According to r²SCAN, Mn₄As₆S₃ (No. 160) (remark: doubtful: the average over energy may be far from the value at the Fermi level itself, and can even change the other way) has a mean density of states in a window of roughly ±0.4 eV centred on EF of 0.228 states/eV per atom.

According to mBEEF, FeHf₆As₂ (No. 189) has a mean density of states in a window of roughly ±0.4 eV centred on EF of 0.748 states/eV per atom.

At the LDA level, Ta₂Ba₃NaO₉ (No. 164) shows a mean density of states in a window of roughly ±0.4 eV centred on EF of 0.619 states/eV per atom.

According to HSE12s, a neutral Ca antisite on the Y site (CaY) in Pd₆YCa (No. 187) (48 atoms per supercell) has a mean density of states in a window of roughly ±0.4 eV centred on EF of 0.258 states/eV per atom.

According to HSE06, neutral interstitial N (Nᵢ) in NiCoLa (No. 187) (24 atoms per supercell) (remark: doubtful: the average over energy may be far from the value at the Fermi level itself, and can even change the other way) has a mean density of states in a window of roughly ±0.4 eV centred on EF of 0.434 states/eV per atom.

At the OFR2 level, a C substitutional on B (CB) in ZnPt₉La₃B₂ (No. 164) (site fraction 1/4) shows a mean density of states in a window of roughly ±0.4 eV centred on EF of 0.260 states/eV per atom.

At the PBEsol level, Nb₃Ta₁₀ (No. 2) shows a mean density of states in a window of roughly ±0.4 eV centred on EF of 1.326 states/eV per atom.

At the SG4 level, Sn₃Ge₃Si (No. 8) shows a mean density of states in a window of roughly ±0.4 eV centred on EF of 0.084 states/eV per atom.

According to AM05, AgNi₇B₄ (No. 74) (middle impurity pair) has a mean density of states in a window of roughly ±0.4 eV centred on EF of 0.598 states/eV per atom.

According to HSE06, a neutral Zn antisite on the Al site (ZnAl) in AlZnY₂ (No. 38) (24 atoms per supercell) has a mean density of states in a window of roughly ±0.4 eV centred on EF of 0.720 states/eV per atom.

At the AM05 level, a neutral Ca vacancy (VCa) in AuCa₂Sr (No. 123) (32 atoms per supercell) shows a mean density of states in a window of roughly ±0.4 eV centred on EF of 0.835 states/eV per atom.

At the PBEsol level, AgInSbS4 (Imma) shows a mean density of states in a window of roughly ±0.4 eV centred on EF of 0.314 states/eV per atom.

According to LDA, ordered Ta₀.₅Nb₀.₅N (No. 164) has a mean density of states in a window of roughly ±0.4 eV centred on EF of 0.297 states/eV per atom.

At the r²SCAN level, a neutral In vacancy (VIn) (next to 6 Ag and 2 In) in In₃Ag₈Sr₃ (No. 12) (28 atoms per supercell) shows a mean density of states in a window of roughly ±0.4 eV centred on EF of 0.416 states/eV per atom.

At the PBEsol level, Sc6CuTe2 (P-62m) shows a mean density of states in a window of roughly ±0.4 eV centred on EF of 1.116 states/eV per atom, a GH of 47.33 GPa, a Young's modulus (Voigt–Reuss–Hill average) of 118.3 GPa, an elastic stiffness coefficient c11 of 140.5 GPa, an elastic stiffness coefficient c12 of 58.61 GPa and an elastic stiffness coefficient c13 of 48.74 GPa.

According to rSCAN, a neutral Ta vacancy (VTa) in Fe₄TaHf (No. 216) (24 atoms per supercell) has a mean density of states in a window of roughly ±0.4 eV centred on EF of 0.631 states/eV per atom, a spin polarization near EF of -5.99 % and a largest local magnetic moment (spin contribution) of 2.404 Bohr magnetons.

According to rVV10, a neutral Cl vacancy (VCl) (site 3 of 3) in TiCl₃ (No. 15) (32 atoms per supercell) has a mean density of states in a window of roughly ±0.4 eV centred on EF of 0.557 states/eV per atom, a spin polarization near EF of 84.93 %, a total magnetization of the cell of 9 Bohr magnetons and a largest local magnetic moment (spin contribution) of 1.101 Bohr magnetons.

At the r²SCAN level, Mg3LaRh8 (Cm) shows a mean density of states in a window of roughly ±0.4 eV centred on EF of 0.842 states/eV per atom.

According to PBEsol, Sn₈NiCoPd₂ (No. 139) has a mean density of states in a window of roughly ±0.4 eV centred on EF of 0.418 states/eV per atom.

According to r²SCAN, a Mo substitutional on Ta (MoTa) (next to 3 Ge, 5 Si, 2 Ta and 2 Ti) in ordered TaTi₃Si₂.₅Ge₁.₅ (No. 6) (site fraction 1/4) has a mean density of states in a window of roughly ±0.4 eV centred on EF of 0.551 states/eV per atom.

At the PBEsol level, a neutral Mg vacancy (VMg) in In₄La₃Mg₂ (No. 12) (36 atoms per supercell) shows a mean density of states in a window of roughly ±0.4 eV centred on EF of 0.718 states/eV per atom.

According to PBEsol, a Hf substitutional on Ti (HfTi) (next to 4 Ga and 8 Ti) in GaTi₂ (No. 63) (site fraction 1/24) has a mean density of states in a window of roughly ±0.4 eV centred on EF of 1.049 states/eV per atom.

At the r²SCAN level, a W substitutional on Mo (WMo) (next to 6 Se) in a sheet of Mo₂NbSe₄Te₂ (site fraction 1/6) (remark: doubtful: the cells may differ in a second way, such as a distortion that only some of them made, so their differences needn't come from the stated change) shows a mean density of states in a window of roughly ±0.4 eV centred on EF of 0.511 states/eV per atom.

At the r²SCAN+SOC level, Sc₃GeS₂ (No. 164) shows a mean density of states in a window of roughly ±0.4 eV centred on EF of 0.386 states/eV per atom.

According to OFR2, Ni₁₂Zr₂Si₇ (No. 147) has a mean density of states in a window of roughly ±0.4 eV centred on EF of 0.532 states/eV per atom.

At the rev-vdW-DF2 level, a Bi substitutional on Nb (BiNb) in 1T-NbTe₂ (with 11.1% bismuth) (remark: doubtful: the cells may differ in a second way, such as a distortion that only some of them made, so their differences needn't come from the stated change) shows a mean density of states in a window of roughly ±0.4 eV centred on EF of 0.528 states/eV per atom.

According to HSEsol, a Sr substitutional on Ba (SrBa) (site 2 of 3) in La₃Ba₅S₈ (No. 166) (site fraction 1/10) has a mean density of states in a window of roughly ±0.4 eV centred on EF of 0.277 states/eV per atom.

According to r²SCAN+rVV10+SOC, a Sn substitutional on Hf (SnHf) (13-fold site) in Hf₅Te₄ (No. 87) (site fraction 1/15) has a mean density of states in a window of roughly ±0.4 eV centred on EF of 0.507 states/eV per atom.

According to MGGAC, a neutral C vacancy (VC) (site 2 of 6) in MoTa₃Si₂C₆ (No. 156) (48 atoms per supercell) has a mean density of states in a window of roughly ±0.4 eV centred on EF of 0.393 states/eV per atom.

At the PBEsol level, B substituting for Ge (site 2 of 2) in Ge2Si3C3 (Pm) (1 in 8) shows a mean density of states in a window of roughly ±0.4 eV centred on EF of 0.142 states/eV per atom.

At the r²SCAN level, a Bi substitutional on Sb (BiSb) in CuSbF₆ (No. 225) (site fraction 1/4) shows a mean density of states in a window of roughly ±0.4 eV centred on EF of 0.213 states/eV per atom, a spin polarization near EF of -87.20 %, a total magnetization of the cell of 2 Bohr magnetons and a largest local magnetic moment (spin contribution) of 0.546 Bohr magnetons.

At the PBEsol level, a neutral Ca vacancy (VCa) in Ir₄Ca₃Ge₄ (No. 217) (33 atoms per supercell) shows a mean density of states in a window of roughly ±0.4 eV centred on EF of 0.444 states/eV per atom.